DFT results

According to LAK on r2SCAN geometries, an O atom (bonded to 2 In and 1 Ga; 3.45 Å from the defect) at an O vacancy holding two H (charge 0; as two H on metals; the missing O was bonded to 4 In; nearest metals In at 2.1 Å, In at 2.3 Å, In at 2.3 Å, In at 2.5 Å and Zn at 3.5 Å) in low-density a-InGaZnO4 model with ρ = 5.53 g·cm⁻³ (remark: such values missed their lab check; a learned potential made the glass; the structure isn't a minimum in HSE06) has a quadrupole coupling C_Q of ¹⁷O of 4.55 MHz.